First-principles data

- Mo2N (space group R-3m), +1.5% uniaxial strain along [0001]: DFT-LDA electronic density of states near the Fermi level (within about 0.2 eV) 0.561 states/eV per atom, mean carrier speed at the Fermi energy 4.101 10⁵ m/s
- tetragonal HoOs₂Sn₂ (space group I4/mmm), external pressure of 1 GPa: GGA-PBEsol (remark: doubtful) electronic density of states near the Fermi level (within about 0.2 eV) 1.487 states/eV per atom, electron spin polarization in an energy window around EF -46.26 %